| formula | system | method | remark | E_ads before reaction (negative = bound) [eV] | reaction energy from separated reactants to separated products [eV] | reaction energy from separated reactants to adsorbed products, before desorption [eV] | desorption energy E_des (gaseous product) [eV] |
|---|---|---|---|---|---|---|---|
| H-terminated Ge(111) | reaction GeH3SiH3(g) + H* → SiH3* + GeH4(g) (exchange with a surface group; the two bonds swap partners) at a surface Ge atom, surface supercell of 1.25 nm² | ωB97M-V//r2SCAN+rVV10 with a CCSD(T) cluster correction | not checked against measurements | -0.27 | -0.31 | -0.51 | 0.20 |